Calculated properties

| compound | space group | system | method | remark | result |
|---|---|---|---|---|---|
| LuAlLa2O6 | Pm | +2% uniaxial strain along [001], other dimensions held | PBEsol | - | strain energy 0.881 meV/atom; uniaxial stress (tension positive) 1.232 GPa |
| C14H14N4O6 | P-1 | -1.5% uniaxial strain along [100] | r2SCAN+D3(BJ) | - | strain energy 0.091 meV/atom; uniaxial stress (tension positive) -0.203 GPa |
| In7NAs6 | R3m | -0.8% biaxial strain in the (0001) plane | PBEsol | - | strain energy 1.270 meV/atom; mean in-plane normal stress in the tension-positive convention -0.830 GPa |
| Fe2Co5Ni | I4/mmm | -1% uniaxial strain along [001] | LDA | - | strain energy 0.474 meV/atom; uniaxial stress (tension positive) -1.616 GPa |
| GaZn3Au4Ca2 | P-4m2 | -3% uniaxial strain along [110] | PBEsol | - | strain energy 2.924 meV/atom; uniaxial stress (tension positive) -1.853 GPa |
| AlFeNaH6 | P312 | -1.5% biaxial strain in the (0001) plane | r2SCAN | - | strain energy 2.486 meV/atom; mean in-plane normal stress in the tension-positive convention -2.910 GPa |
| NbTiN2 | P4/mmm | +0.8% biaxial strain in the (001) plane | vdW-DF-cx | doubtful | strain energy 2.614 meV/atom |
| AlPdLu | Pnma | -1.5% uniaxial strain along [001] | PET-OMAD-S (machine-learned potential) | - | strain energy 1.339 meV/atom; uniaxial stress (tension positive) -1.558 GPa |
| gurimite (barium orthovanadate) | - | +2% biaxial strain in the (0001) plane, other dimensions held | PBEsol | doubtful: two programs disagree under PBEsol | strain energy 5.376 meV/atom |
| rutile-type ruthenium(IV) oxide | - | +0.5% biaxial strain in the (110) plane | GFN1-xTB (tight binding) | - | strain energy 0.544 meV/atom; mean in-plane normal stress in the tension-positive convention 1.626 GPa |
| Hf7TaN4 | P3m1 | +1.6% biaxial strain in the (0001) plane, other dimensions held | PET-OMat-S (machine-learned potential) | - | strain energy 9.763 meV/atom; mean in-plane normal stress in the tension-positive convention 6.173 GPa |
| Pb4CdSe5 | I4/mmm | -1% biaxial strain in the (110) plane | GFN1-xTB (tight binding) | - | strain energy 3.512 meV/atom; mean in-plane normal stress in the tension-positive convention -2.181 GPa |
| hexagonal lanthana | P-3m1 | +1.8% shear strain between [11-20] and [1-100] | PBEsol | - | strain energy 0.694 meV/atom; τ_shear 0.776 GPa |
| Ni3Fe | Pmmn | -3% biaxial strain in the (001) plane, other dimensions held | SevenNet-0 (machine-learned potential) | - | strain energy 24.09 meV/atom; mean in-plane normal stress in the tension-positive convention -12.83 GPa |
| A15 Mo3Si | Pm-3n | -3% uniaxial strain along [001] | r2SCAN | - | strain energy 19.75 meV/atom; uniaxial stress (tension positive) -14.77 GPa |
| CoFeSi | P3m1 | -1% biaxial strain in the (11-20) plane | PET-OMat-S (machine-learned potential) | - | strain energy 2.500 meV/atom; mean in-plane normal stress in the tension-positive convention -3.729 GPa |